Simulation summary

HSE06 hybrid DFT predicts that the (11-20) face of Ga4NP3 [P3m1, trigonal] (9.2 Å thin film) has a calculated band gap E_g of 1.89 eV. DFT (PBEsol) predicts that the (010) face of Zn3MgSSe3 [Cm, monoclinic] (8.0 Å thin film) has a calculated band gap E_g of 2.36 eV. r2SCAN meta-GGA gives the (111) surface of Ti6Ga2O [Fm-3m] (9.3 Å film) a calculated band gap E_g of 0.00 eV. DFT-LDA predicts that the (0001) face of trigonal InNa3Cl6 (18.5 Å thin film) has a calculated band gap E_g of 3.53 eV. r2SCAN meta-GGA predicts that the (10-10) face of PtTi6Te2 [P-62m, hexagonal] (18.7 Å thin film) has a calculated band gap E_g of 0.00 eV. HSE06 hybrid DFT gives CaLa4N4 [I4/m] a calculated band gap E_g of 0.00 eV. HSE06 hybrid DFT predicts that the (10-11) face of RbBS2 [R-3c, rhombohedral] (11.2 Å thin film) has a calculated band gap E_g of 3.52 eV. DFT (PBEsol) gives a (10-10) thin film of NiTi6As2 (about 12 Å thick, orientation given in the ordered crystal's axes, with zirconium in place of the outermost titanium) a calculated band gap E_g of 0.00 eV.